First-principles data

elementary step CH₃CH* + O* → CH₂CH* + OH* on Mo(111)
functional: rev-vdW-DF2
remark: not checked against measurements
ΔrE for separately adsorbed species: 0.19 eV